Compound, Symmetry, System, observed, Method, Remark, Surface formation energy [J m-2]
(112̄0)-oriented ZnSnCTe surface, "R3m, no. 160", 5.7 Å thin film, -, PBEsol, -, 0.4
(010)-oriented monoclinic lithium zirconate surface, -, 13.6 Å thin film, -, r2SCAN, doubtful: it includes the strain energy of another functional's geometry, 2.6
α-Al2O3, R-3c, "(0001) surface, 10.8 Å film", "Al2O3 (R-3c): mean surface energy 1 J/m² (from equilibrium with liquid nickel, sessile drop)", PW91, doubtful: it includes the strain energy of another functional's geometry, 1.6
(001)-oriented m-zirconium dioxide surface, -, 8.0 Å thin film, "ZrO2 (monoclinic, P21/c): mean surface energy 2.9 J/m² (surface enthalpy, hydrated surface, averaged over facets, calorimetry on nanoparticles)", rigid-ion Morse (force field), -, 2.5
(0001)-oriented MoSn₂ surface, "P6₂22, no. 180", 7.4 Å thin film, -, LDA, -, 1.4
(112̄0)-oriented HfMoN₂ surface, "P6̄m2, no. 187", 5.9 Å thin film, -, MACE-MPA-0 (machine-learned potential), -, 1.5
(112̄0)-oriented HfTiC₂ surface, "R3̄m, no. 166", 4.7 Å thin film, -, PET-MAD-S 1.6 (machine-learned potential), -, 4.0
(100)-oriented MgZn₄O₅ surface, "I4̄, no. 82", 7.2 Å thin film, -, PBE, doubtful: it includes the strain energy of another functional's geometry, 1.8